PBEsol+SOC run on WNi2 in P6/mmm, (10-10) surface, 3.5 Å film finished: workfunction = 5.0 eV
PBEsol run on V8AlGe2 in C2/m finished: softest optical mode frequency at q = 0 (negative if unstable) = 141.4 1/cm
r2SCAN run on Co2Pt2NiAl, (010) film, about 7 Å thick (on the ordered crystal's own axes), with Fe for the outermost Al finished: workfunction = 4.8 eV
r2SCAN run on rhombohedral ZnAu2Mg4 in R-3m, #166, Sn incorporated on the Zn sublattice, substituted fraction x = 1/7 finished: unit-cell parameter a = 4.591 angstrom, lattice parameter c = 22.09 angstrom, average nearest-neighbor distance at the 14-coordinate dopant site = 3.057 angstrom, relative variation of the volume per atom = 1.215 %
r2SCAN run on 6R-TaS2 in R3m, #160, Mn incorporated on the Ta sublattice (site 1 of 2), substituted fraction x = 1/8 finished: DOS near E_F (about ±0.4 eV) = 0.455 states/eV per atom, largest local spin magnetic moment μ_spin = 3.780 μB
WC run on Zr3SnN in Cmcm, C substituting for N, 1 in 6 finished: DOS near E_F (about ±0.4 eV) = 0.517 states/eV per atom
MACE-MPA-0 (machine-learned potential) run on Rb5AuO2Te in P4/mmm finished: mean atomic volume = 34 Å³/atom
r2SCAN run on Ru2Al3 in Fmmm finished: DOS near E_F (about ±0.4 eV) = 0.301 states/eV per atom
r2SCAN+rVV10 run on cubic ZnCuAs(110) surface in F-43m, #216, film 8.1 angstroms in thickness (remark: doubtful) finished: workfunction = 4.6 eV
PET-OMAD-S (machine-learned potential) run on hexagonal Al3PtMg3Ge2(10-10) surface in P-62m, #189, film 17.5 angstroms in thickness finished: γ_surf = 1.0 J/m²
r2SCAN+D3(BJ) run on Sb2SeS3 in Cm finished: hole eff. mass (directional harmonic avg.) = 0.337 m₀, formation energy referenced to the C2/m phases of SbSe2 and SbS2 = -0.921 meV atom⁻¹
LDA run on rhombohedral Al2In3P4Sb in R3m, #160 (remark: doubtful: it includes the strain energy of another functional's geometry) finished: enthalpy of formation = -0.2 eV per atom
HSE06 run on rhombohedral Al2Co3Mo3(10-10) surface in R32, #155, film 10.0 angstroms in thickness finished: theoretical E_g = 0.0 eV
HISS run on orthorhombic ZnAl2Ga2RuSc3 in Amm2, #38 finished: theoretical E_g = 0.0 eV
r2SCAN+D3(BJ) run on tetragonal SiS2 in P42/nmc, #137 finished: VRH shear modulus G = 23.03 GPa, isotropic Young's modulus in the Voigt–Reuss–Hill (VRH) scheme = 57.36 GPa, C11 = 192.6 GPa, C12 = -9.04 GPa, C13 = 10.06 GPa, C33 = 30.46 GPa
HSE06 run on triclinic V4Ag2O11 in P-1, #2, Ta incorporated on the vanadium sublattice (site 2 of 2), substituted fraction x = 1/8 (remark: doubtful: the cells may differ in a second way, such as a distortion that only some of them made, so their differences needn't come from the stated change) finished: unit-cell parameter a = 16.11 angstrom, unit cell dimension b = 3.489 angstrom, lattice parameter c = 9.927 angstrom, relative variation of the volume per atom = 6.122 %